DFT results

- CoCrO5P (C2/c, monoclinic): PBE+U ρ_calc 4.12 g cm⁻³
- calcium vanadium nitride Ca2VN3 (Cmc21, orthorhombic): DFT-PBE ρ_calc 3.14 g cm⁻³, cohesive energy 5.32 eV atom⁻¹
- LiAu(OH)2 (Pccm): optB86b-vdW ρ_calc 5.94 g cm⁻³, energy relative to competing phases 85 meV/atom
- FeCo3Pt (Cm): DFT-r2SCAN ρ_calc 11.73 g cm⁻³, energy relative to competing phases 94 meV/atom, cohesive energy 4.99 eV atom⁻¹, DOS at EF 0.75 per eV per atom
- GaSr2SbO6 (P21/c, monoclinic): DFT-PBE ρ_calc 6.06 g cm⁻³, cohesive energy 4.91 eV atom⁻¹; vs observed: GaSr2SbO6 (tetragonal, I4/m): density = 6.22 g/cm³
- rubidium lithium yttrium fluoride RbLi2YF6 (Pmma, orthorhombic): DFT-r2SCAN ρ_calc 3.98 g cm⁻³, energy relative to competing phases 87 meV/atom, cohesive energy 4.91 eV atom⁻¹
- iron ruthenium hydride Fe2RuH6 (I4/mmm, tetragonal): DFT-r2SCAN ρ_calc 5.69 g cm⁻³, cohesive energy 3.14 eV atom⁻¹
- RbCuS2O8 (P321, trigonal): DFT-r2SCAN ρ_calc 3.32 g cm⁻³, energy relative to competing phases 57 meV/atom, cohesive energy 4.15 eV atom⁻¹
- thallium iron selenide TlFeSe2 (C2/m, monoclinic): DFT-r2SCAN ρ_calc 6.38 g cm⁻³, cohesive energy 3.44 eV atom⁻¹
- cobalt niobium selenide CoNbSe2 (P21/c, monoclinic): r2SCAN+rVV10 ρ_calc 6.58 g cm⁻³, energy relative to competing phases 162 meV/atom, cohesive energy 4.92 eV atom⁻¹, DOS at EF 0.16 per eV per atom
- ThCoIrSi2 (P4/nmm): DFT-r2SCAN ρ_calc 10.79 g cm⁻³, energy relative to competing phases 45 meV/atom, cohesive energy 6.33 eV atom⁻¹, DOS at EF 0.57 per eV per atom
- Hf6PtAs2 (P-62m): DFT-r2SCAN ρ_calc 13.43 g cm⁻³, energy relative to competing phases 32 meV/atom, cohesive energy 6.36 eV atom⁻¹, DOS at EF 0.53 per eV per atom
- sodium lutetium bismuth sulfide Na2LuBiS4 (I-4m2, tetragonal): r2SCAN+rVV10 ρ_calc 5.28 g cm⁻³, energy relative to competing phases 43 meV/atom, cohesive energy 4.17 eV atom⁻¹
- lithium europium beryllium germanide Li3EuBe2Ge2 (R-3m, rhombohedral): r2SCAN+rVV10 ρ_calc 4.27 g cm⁻³, cohesive energy 3.24 eV atom⁻¹, DOS at EF 0.336 per eV per atom
- BaGe3 (P63/mmc): DFT-r2SCAN ρ_calc 5.66 g cm⁻³, energy relative to competing phases 83 meV/atom, cohesive energy 3.81 eV atom⁻¹, DOS at EF 0.34 per eV per atom
- Be4BO8P (I-4, tetragonal): DFT-r2SCAN ρ_calc 3.25 g cm⁻³, energy relative to competing phases 113 meV/atom, cohesive energy 6.06 eV atom⁻¹